LAK on r2SCAN geometries gives an O atom (bonded to 1 Ga and 3 Zn; 3.43 Å from the defect) at interstitial H (charge -1; as a hydroxyl; nearest metals Zn at 2.6 Å, In at 2.6 Å, Ga at 2.6 Å, Zn at 2.6 Å and Ga at 2.7 Å) in amorphous In-Ga-Zn oxide (In:Ga:Zn = 5:1:3) (remark: such values missed their lab check; a learned potential made the glass; it may ionize in a larger cell; metals trap two of the electrons, and in HSE06 such forms are almost never as stable as charge +1; includes a lasting rearrangement of the glass) a ¹⁷O quadrupolar coupling constant C_Q of 3.00 MHz.
HSE06 on r2SCAN geometries predicts that an O atom (bonded to 4 In; 3.01 Å from the defect) at an O vacancy with one H 3.3 Å away (charge -1; as H on metal; the missing O was bonded to 3 In; the metals nearest to the vacant site are In at 1.4 Å, In at 1.9 Å, In at 2.3 Å, In at 3.1 Å and In at 3.8 Å) in a-In2O3 (remark: such values missed their lab check; a learned potential made the glass; metals trap two of the electrons, and in HSE06 such forms are almost never as stable as charge +1) has a ¹⁷O quadrupolar coupling constant C_Q of -1.16 MHz.
LAK on r2SCAN geometries predicts that an O atom (bonded to 3 In and 1 Zn; to 2 In and 2 Zn without the defect; 1.91 Å from the defect) at an O vacancy holding two H (charge +2; as one H on metal and a hydroxyl; the missing O was bonded to 1 In and 3 Zn; nearest metals Zn at 1.7 Å, In at 1.9 Å, Zn at 2.2 Å, Zn at 2.7 Å and In at 3.3 Å) in amorphous oxide of In and Zn in the atomic ratio 1:2 (remark: such values missed their lab check; a learned potential made the glass) has a ¹⁷O quadrupolar coupling constant C_Q of 2.72 MHz.
LAK on r2SCAN geometries gives an O atom (bonded to 3 Ga; 2.81 Å from the defect) at an O vacancy (charge +2; the missing O was bonded to 2 Ga and 1 Zn; nearest metals Ga at 1.9 Å, Zn at 2.1 Å, Ga at 2.6 Å, Ga at 3.4 Å and Ga at 3.4 Å) in amorphous multicomponent oxide with In, Ga and Zn cations in a mole ratio of 1:4:1 (remark: such values missed their lab check; a learned potential made the glass; includes a lasting rearrangement of the glass) a ¹⁷O quadrupolar coupling constant C_Q of 5.55 MHz.
r2SCAN predicts that an O atom (bonded to 3 Ga; 3.70 Å from the defect) at interstitial H (charge +1; as a hydroxyl; nearest metals Ga at 2.5 Å, Ga at 2.7 Å, Ga at 2.7 Å, In at 2.7 Å and Ga at 3.3 Å) in amorphous oxide of In and Ga in the atomic ratio 1:2 (remark: such values missed their lab check; a learned potential made the glass) has a ¹⁷O quadrupolar coupling constant C_Q of 5.30 MHz and an EFG tensor asymmetry of 0.48.
HSE06 on r2SCAN geometries predicts that an O atom (bonded to 4 Zn; 3.67 Å from the defect) at an O vacancy (charge +2; the missing O was bonded to 1 Ga and 2 Zn; nearest metals Ga at 1.8 Å, Zn at 2.1 Å, Zn at 2.5 Å, Zn at 3.2 Å and Zn at 3.6 Å) in amorphous oxide of Ga and Zn in the atomic ratio 1:5 (remark: such values missed their lab check; a learned potential made the glass) has a ¹⁷O quadrupolar coupling constant C_Q of 1.58 MHz.
LAK on r2SCAN geometries gives an O atom (bonded to 2 Ga and 1 Zn; 3.55 Å from the defect) at interstitial H (charge +1; as a hydroxyl; nearest metals Zn at 2.3 Å, Zn at 2.4 Å, Zn at 2.4 Å, Zn at 2.6 Å and Ga at 3.6 Å) in amorphous Ga-Zn oxide (Ga:Zn = 1:1) (remark: such values missed their lab check; a learned potential made the glass) a ¹⁷O quadrupolar coupling constant C_Q of 3.93 MHz.
HSE06 on r2SCAN geometries predicts that an O atom (bonded to 3 Ga; 3.88 Å from the defect) at an O vacancy holding two H (charge +2; as one H on metal and a hydroxyl; the missing O was bonded to 3 Ga; nearest metals Ga at 1.7 Å, Ga at 2.1 Å, Ga at 2.9 Å, Ga at 3.3 Å and Ga at 3.4 Å) in amorphous Ga2O3 (remark: such values missed their lab check; a learned potential made the glass) has a ¹⁷O quadrupolar coupling constant C_Q of 5.59 MHz.
LAK on r2SCAN geometries predicts that an O atom (bonded to 4 In; 2.73 Å from the defect) at an O vacancy holding one H (charge +1; as H on metal; the missing O was bonded to 3 In and 1 Zn; nearest metals In at 2.1 Å, In at 2.2 Å, In at 2.5 Å, Zn at 2.7 Å and In at 3.6 Å) in amorphous oxide of In and Zn in the atomic ratio 2:1 (remark: such values missed their lab check; a learned potential made the glass; includes a lasting rearrangement of the glass) has a ¹⁷O quadrupolar coupling constant C_Q of -2.00 MHz.
LAK on r2SCAN geometries gives an O atom (bonded to 2 In and 1 Ga at 1.85 to 2.27 Å) in amorphous In-Ga oxide (In:Ga = 1:5) (defect-free, quenched sample 3) (remark: such values missed their lab check; a learned potential made the glass) a ¹⁷O quadrupolar coupling constant C_Q of 4.49 MHz.
HSE06 on r2SCAN geometries gives an O atom (bonded to 2 Ga and 2 Zn; to 1 In, 1 Ga and 1 Zn without the defect; 2.92 Å from the defect) at an O vacancy (charge +2; the missing O was bonded to 1 Ga and 2 Zn; nearest metals Zn at 2.0 Å, Ga at 2.4 Å, Zn at 2.7 Å, Zn at 2.8 Å and Ga at 3.3 Å) in amorphous In-Ga-Zn oxide (In:Ga:Zn = 2:1:3) (remark: such values missed their lab check; a learned potential made the glass; includes a lasting rearrangement of the glass; the sign means little, as η is near 1) a ¹⁷O quadrupolar coupling constant C_Q of 2.59 MHz.
r2SCAN gives an O atom (bonded to 3 In; 2.53 Å from the defect) at an O vacancy (charge +2; the missing O was bonded to 2 In and 2 Zn; nearest metals Zn at 2.1 Å, Zn at 2.2 Å, In at 2.3 Å, In at 2.8 Å and In at 3.3 Å) in amorphous oxide of In and Zn in the atomic ratio 1:1 (remark: such values missed their lab check; a learned potential made the glass) a ¹⁷O quadrupolar coupling constant C_Q of 4.08 MHz and an EFG tensor asymmetry of 0.52.
r2SCAN with semicore states gives an O atom (bonded to 3 In and 1 Zn at 2.09 to 2.16 Å) in amorphous oxide of In and Zn in the atomic ratio 5:1 (quenched, defect-free, sample ID 4) (remark: such values missed their lab check; a learned potential made the glass) a ¹⁷O quadrupolar coupling constant C_Q of -3.02 MHz.
LAK on r2SCAN geometries gives an O atom (bonded to 3 In at 2.07 to 2.14 Å) (the higher in coupling of 2 such) in amorphous oxide of In and Ga in the atomic ratio 3:1 (quenched, defect-free, sample ID 5) (remark: such values missed their lab check; a learned potential made the glass) a ¹⁷O quadrupolar coupling constant C_Q of 5.84 MHz.
LAK on r2SCAN geometries gives an O atom (bonded to 3 Ga and 1 Zn; 2.79 Å from the defect) at an O vacancy holding one H (charge +1; as H on metal; the missing O was bonded to 3 Ga and 1 Zn; nearest metals Ga at 1.7 Å, Ga at 2.1 Å, Ga at 2.3 Å, Zn at 2.8 Å and Ga at 3.5 Å) in amorphous oxide of Ga and Zn in the atomic ratio 5:1 (remark: such values missed their lab check; a learned potential made the glass) a ¹⁷O quadrupolar coupling constant C_Q of -2.40 MHz.
LAK on r2SCAN geometries gives an O atom (bonded to 2 In, 1 Ga and 1 Zn; 2.50 Å from the defect) at an O vacancy (charge +2; the missing O was bonded to 3 In and 1 Ga; nearest metals In at 2.4 Å, In at 2.5 Å, Ga at 2.6 Å, In at 2.8 Å and Zn at 3.4 Å) in amorphous multicomponent oxide with In, Ga and Zn cations in a mole ratio of 5:1:6 (remark: such values missed their lab check; a learned potential made the glass) a ¹⁷O quadrupolar coupling constant C_Q of 2.35 MHz.